{"compound": "InZn₂LaMg", "space_group": "I4̄m2, #119", "system": "neutral antisite La on the In sublattice, 25-atom supercell", "method": "rMS-RPBEl", "electronic density of states near the Fermi level (within about 0.4 eV) [states/eV per atom]": 0.522}
{"compound": "Cu₇CaO₁₂", "space_group": "Im3̄, #204", "system": "neutral N in an interstitial position, 40-atom supercell", "method": "DFT-LDA", "electronic density of states near the Fermi level (within about 0.4 eV) [states/eV per atom]": 0.470}